Relaxed structures from a DFT study of Ag on Al's site in Ga7AlAs8 (F-43m)

They can include metastable forms and reference structures, such as a clean host or a free molecule. Learned potentials proposed many of the starting structures, and made any amorphous part.

A periodic cell (AgAl3As32Ga28, charge -1, net moment 1 μB), relaxed in DD-RSH-CAM:
64
Lattice="0 11.3396 0 -11.3396 0 0 0 0 11.3396" pbc="T T T"
Ga -11.331 0.004 0
Al -0.005 5.677 0.004
Al -5.657 11.33 0.005
As -7.069 1.415 1.405
As -1.407 1.429 1.417
As -9.919 4.264 1.402
As -4.241 4.269 1.424
As -7.068 7.093 1.425
As -1.4 7.095 1.389
As -9.907 9.926 1.416
As -4.24 9.935 1.389
Ga -8.488 0.01 2.84
Ga -2.828 -0.001 2.824
Ga -11.324 2.848 2.841
Ga -5.646 2.845 2.846
Ga -8.492 5.686 2.845
Ga -2.824 5.724 2.835
Ga -11.338 8.509 2.825
Ga -5.611 8.51 2.835
As -7.136 4.198 4.223
As -1.425 4.25 4.247
As -4.232 7.104 4.213
As -7.086 9.909 4.246
As -1.398 9.939 4.242
As -9.94 1.394 4.261
As -4.234 1.415 4.256
As -9.92 7.101 4.254
Ga -2.837 8.497 5.607
Ga -8.514 2.822 5.667
Ga -2.797 2.806 5.704
Ga -11.338 5.663 5.663
Ag -5.655 5.681 5.707
Ga -8.529 8.537 5.703
Ga -5.673 11.336 5.664
Al -0.005 11.329 5.668
As -7.08 1.425 7.09
As -1.379 1.386 7.097
As -4.216 4.165 7.09
As -9.912 4.255 7.092
As -7.17 7.12 7.09
As -1.432 7.083 7.071
As -4.25 9.903 7.071
As -9.947 9.956 7.098
Ga -8.495 0.008 8.507
Ga -11.329 2.838 8.507
Ga -5.62 2.821 8.507
Ga -2.843 5.629 8.473
Ga -8.514 5.715 8.507
Ga -5.704 8.492 8.472
Ga -0.003 8.492 8.497
Ga -2.842 11.331 8.498
As -9.906 1.429 9.932
As -7.077 4.259 9.888
As -1.401 4.253 9.931
As -4.262 7.072 9.883
As -7.081 9.934 9.93
As -1.413 9.92 9.917
As -4.249 1.387 9.951
As -9.947 7.085 9.952
Ga -2.836 2.841 11.338
Ga -8.476 2.857 11.335
Ga -5.671 5.665 11.328
Ga -8.493 8.499 11.338
Ga -2.843 8.492 11.313

A periodic cell (AgAl3As32Ga28, charge +2, net moment 2 μB), relaxed in DD-RSH-CAM:
64
Lattice="0 11.3396 0 -11.3396 0 0 0 0 11.3396" pbc="T T T"
Al -5.654 0.003 0.004
Al -11.338 5.676 0.002
Ga -5.664 5.682 0
Ga -8.491 8.504 0.006
As -7.092 1.42 1.418
As -1.415 1.418 1.409
As -9.92 4.243 1.407
As -4.24 4.264 1.421
As -7.064 7.092 1.429
As -1.395 7.092 1.386
As -9.915 9.923 1.411
As -4.243 9.934 1.395
Ga -2.824 0.011 2.823
Ga -11.335 2.845 2.831
Ga -5.63 2.847 2.846
Ga -8.493 5.696 2.84
Ga -2.813 5.737 2.829
Ga -11.335 8.518 2.819
Ga -5.6 8.518 2.843
Ga -8.487 11.336 2.838
As -9.95 1.382 4.232
As -7.19 4.154 4.241
As -1.419 4.261 4.236
As -9.934 7.091 4.244
As -7.068 9.91 4.237
As -1.391 9.946 4.232
As -4.251 1.401 4.252
As -4.218 7.098 4.253
Ga -2.802 2.82 5.637
Ga -8.511 8.53 5.642
Ga -2.806 8.536 5.62
Al 0 0.002 5.663
Ga -8.549 2.788 5.691
Ga -11.335 5.681 5.666
Ag -5.691 5.65 5.664
Ga -5.667 11.337 5.67
As -7.089 1.397 7.084
As -1.409 1.408 7.093
As -9.934 4.242 7.089
As -4.214 4.162 7.125
As -7.184 7.115 7.127
As -1.424 7.093 7.063
As -9.934 9.929 7.091
As -4.242 9.91 7.063
Ga -8.496 0.001 8.504
Ga -2.835 0 8.497
Ga -11.332 2.834 8.512
Ga -5.671 2.812 8.521
Ga -8.532 5.682 8.529
Ga -2.825 5.691 8.491
Ga -5.643 8.503 8.48
Ga 0.001 8.508 8.499
As -9.922 1.405 9.922
As -4.251 1.393 9.935
As -7.089 4.244 9.913
As -1.414 4.247 9.919
As -9.945 7.091 9.943
As -4.253 7.082 9.915
As -7.086 9.916 9.923
As -1.418 9.922 9.911
Ga -11.334 0 11.338
Ga -8.496 2.839 11.333
Ga -2.832 2.842 11.336
Ga -2.822 8.516 11.333

A periodic cell (AgAl3As32Ga28, charge +1, net moment 3 μB), relaxed in DD-RSH-CAM:
64
Lattice="0 11.3396 0 -11.3396 0 0 0 0 11.3396" pbc="T T T"
Al -5.668 -0.001 0.004
Ga -2.83 2.841 0.002
Al -11.336 5.667 0.005
Ga -5.652 5.684 0.002
Ga -8.495 8.505 0.002
As -7.09 1.416 1.409
As -1.411 1.419 1.41
As -9.92 4.245 1.409
As -4.243 4.265 1.424
As -7.073 7.092 1.424
As -1.388 7.097 1.385
As -9.918 9.923 1.411
As -4.239 9.948 1.386
Ga -2.823 0.012 2.828
Ga -11.336 2.843 2.837
Ga -5.655 2.837 2.83
Ga -8.5 5.681 2.83
Ga -2.81 5.741 2.825
Ga -11.325 8.512 2.828
Ga -5.595 8.526 2.825
Ga -8.493 11.338 2.836
As -9.946 1.389 4.242
As -4.255 1.41 4.25
As -7.164 4.172 4.23
As -1.423 4.265 4.235
As -9.926 7.081 4.249
As -4.225 7.111 4.218
As -7.071 9.912 4.236
As -1.396 9.94 4.236
Ga -2.823 2.836 5.644
Ga -8.5 8.512 5.645
Ga -2.817 8.518 5.613
Al -11.336 0 5.66
Ga -8.532 2.804 5.679
Ag -5.67 5.665 5.666
Ga 0 5.677 5.674
Ga -5.659 11.336 5.675
As -7.09 1.408 7.087
As -1.414 1.407 7.084
As -9.928 4.247 7.087
As -4.223 4.17 7.148
As -7.165 7.113 7.147
As -1.432 7.092 7.068
As -9.928 9.923 7.084
As -4.244 9.903 7.067
Ga -8.499 0.001 8.502
Ga -11.336 2.837 8.501
Ga -5.653 2.806 8.536
Ga -8.529 5.683 8.536
Ga -2.83 5.671 8.494
Ga -5.664 8.505 8.495
Ga -0.001 8.5 8.495
Ga -2.836 11.334 8.495
As -9.927 1.41 9.914
As -4.246 1.384 9.946
As -7.093 4.244 9.917
As -1.408 4.248 9.927
As -9.951 7.089 9.946
As -4.248 7.087 9.913
As -7.088 9.927 9.927
As -1.415 9.921 9.908
Ga -8.503 2.832 11.332
Ga -2.822 8.514 11.332
Ga -11.337 11.338 11.334
